According to G0W0+BSE, monoclinic HfAl2F8 in C2/m has a lowest direct exciton binding energy of 1.528 eV, an E_opt (first bright exciton) of 5.135 eV and a RI at 589 nm (incl. excitons) of 1.559.